DFT results

quartz (silica) (P3₂21, trigonal), As-vacancy pair (As_Si–V_O), charge 0, spin 1/2, about C1 symmetry, nucleus: O with 1 Si at 1.62 Å and 1 As at 1.78 Å, 3.91 Å from the atom with the most spin
functional: r2SCAN on HSE06 geometries
remark: in a test radical the isotropic part was over 25% off the all-electron value
isotropic ¹⁷O hyperfine constant A_iso: -15.9 MHz
axial component of the ¹⁷O hyperfine tensor, (A∥ − A_iso)/2: -3.29 MHz

HfZrO4 (Pc), Al on Hf's site, polar orthorhombic phase, Hf and Zr in alternate (001) planes, charge +1, spin 1, about C1 symmetry, nucleus: O with 2 Zr at 2.04 to 2.16 Å and 1 Hf at 2.05 Å, 2.72 Å from the atom with the most spin
functional: r2SCAN on HSE06 geometries
remark: a lower, rearranged state exists; in a test radical the isotropic part was over 25% off the all-electron value
isotropic ¹⁷O hyperfine constant A_iso: -7.48 MHz
axial component of the ¹⁷O hyperfine tensor, (A∥ − A_iso)/2: -4.61 MHz

IGZO (InGaZnO₄) (P2/m, monoclinic), Li-vacancy pair (Li_Zn–V_O), Ga and Zn ordered in rows, charge 0, spin 1/2, on the O site with 3 In and 1 Zn at a mean 2.12 Å, about Cs symmetry, nucleus: O with 1 Ga at 1.98 Å and 3 In at 2.19 to 2.23 Å, 2.19 Å from the atom with the most spin, mean of 2 alike
functional: r2SCAN on HSE06 geometries
remark: this charge is never the stable one; in a test radical the isotropic part was over 25% off the all-electron value
isotropic ¹⁷O hyperfine constant A_iso: -75.4 MHz
axial component of the ¹⁷O hyperfine tensor, (A∥ − A_iso)/2: -9.43 MHz

monoclinic hafnium oxide, substitutional Ru impurity at the Hf site (Ru_Hf), charge +2, spin 1, about C1 symmetry, nucleus: O with 1 Ru at 1.98 Å and 2 Hf at 2.11 Å, 1.98 Å from the atom with the most spin
functional: r2SCAN on HSE06 geometries
remark: in a test radical the isotropic part was over 25% off the all-electron value
isotropic ¹⁷O hyperfine constant A_iso: -6.14 MHz
axial component of the ¹⁷O hyperfine tensor, (A∥ − A_iso)/2: -4.34 MHz

rutile SnO2 (P42/mnm), C on O's site, charge -1, spin 1/2, about C2v symmetry, nucleus: O with 3 Sn at 1.99 to 2.12 Å, 2.72 Å from the atom with the most spin
functional: r2SCAN on HSE06 geometries
remark: in a test radical the isotropic part was over 25% off the all-electron value
isotropic ¹⁷O hyperfine constant A_iso: 7.88 MHz
axial component of the ¹⁷O hyperfine tensor, (A∥ − A_iso)/2: -1.57 MHz

sapphire (alumina), substitutional Cu impurity at the Al site (Cu_Al), charge +1, spin 1/2, about C1 symmetry, nucleus: O with 3 Al at 1.88 to 1.98 Å and 1 Cu at 1.99 Å, 1.99 Å from the atom with the most spin
functional: HSE06
isotropic ¹⁷O hyperfine constant A_iso: -42.0 MHz
axial component of the ¹⁷O hyperfine tensor, (A∥ − A_iso)/2: -31.3 MHz
eQV_zz/h at the ¹⁷O nucleus: -4.35 MHz
η: 0.74
N↑ − N↓ in the atom's Voronoi cell: 0.177 electrons
l = 0 projected spin population in the atom's PAW sphere: 0.006 electrons

alpha-quartz germanium dioxide (P3₁21, trigonal), H interstitial (Hᵢ), charge 0, spin 1/2, about C1 symmetry, nucleus: O with 2 Ge at 1.74 to 1.82 Å, 1.82 Å from the atom with the most spin
functional: r2SCAN on HSE06 geometries
remark: this charge is never the stable one; in a test radical the isotropic part was over 25% off the all-electron value
isotropic ¹⁷O hyperfine constant A_iso: -79.7 MHz
axial component of the ¹⁷O hyperfine tensor, (A∥ − A_iso)/2: -27.8 MHz

tetragonal strontium titanate (I4/mcm, tetragonal), Ti vacancy (V_Ti), charge -3, spin 1/2, about C1 symmetry, nucleus: O with 1 Ti at 1.94 Å and 4 Sr at 2.44 to 3.05 Å, with the most spin
functional: r2SCAN on HSE06 geometries
remark: this charge is never the stable one; some of the distortion may be the host's own; in a test radical the isotropic part was over 25% off the all-electron value
isotropic ¹⁷O hyperfine constant A_iso: -73.1 MHz
axial component of the ¹⁷O hyperfine tensor, (A∥ − A_iso)/2: -101 MHz

m-zirconia, substitutional Al impurity at the Zr site (Al_Zr), charge +1, spin 1, about C1 symmetry, nucleus: O with 1 Al at 1.98 Å and 3 Zr at 2.20 to 2.64 Å, 3.05 Å from the atom with the most spin
functional: HSE06
remark: a lower, rearranged state exists
isotropic ¹⁷O hyperfine constant A_iso: -7.56 MHz
axial component of the ¹⁷O hyperfine tensor, (A∥ − A_iso)/2: -7.00 MHz
eQV_zz/h at the ¹⁷O nucleus: -1.82 MHz
η: 0.88
N↑ − N↓ in the atom's Voronoi cell: 0.084 electrons
l = 0 projected spin population in the atom's PAW sphere: 0.003 electrons

anatase TiO2 (I41/amd), vacancy of Ti, charge 0, spin 1, about C1 symmetry, nucleus: O with 1 O at 1.21 Å and 2 Ti at 2.47 to 2.69 Å, 1.21 Å from the atom with the most spin
functional: r2SCAN on HSE06 geometries
remark: the state is in doubt; in a test radical the isotropic part was over 25% off the all-electron value
isotropic ¹⁷O hyperfine constant A_iso: -53.9 MHz
axial component of the ¹⁷O hyperfine tensor, (A∥ − A_iso)/2: 41.6 MHz

zincite (zinc oxide), substitutional Sn impurity at the Zn site (Sn_Zn), charge +1, spin 1/2, about C3v symmetry, nucleus: O with 4 Zn at 1.96 to 1.99 Å, 3.79 Å from the atom with the most spin, mean of 9 alike
functional: PBEsol on HSE06 geometries
remark: probably depends on the cell's size
isotropic ¹⁷O hyperfine constant A_iso: -16.2 MHz
axial component of the ¹⁷O hyperfine tensor, (A∥ − A_iso)/2: -0.68 MHz
eQV_zz/h at the ¹⁷O nucleus: -0.35 MHz
N↑ − N↓ in the atom's Voronoi cell: 0.009 electrons

cubic yttrium oxide (Ia-3, cubic), O self-interstitial (Oᵢ), charge +1, spin 1/2, about C1 symmetry, nucleus: O with 4 Y at 2.26 to 2.35 Å, 2.85 Å from the atom with the most spin
functional: DD-PBE0 on HSE06 geometries
isotropic ¹⁷O hyperfine constant A_iso: -4.31 MHz
axial component of the ¹⁷O hyperfine tensor, (A∥ − A_iso)/2: -4.70 MHz
eQV_zz/h at the ¹⁷O nucleus: 0.51 MHz
N↑ − N↓ in the atom's Voronoi cell: 0.025 electrons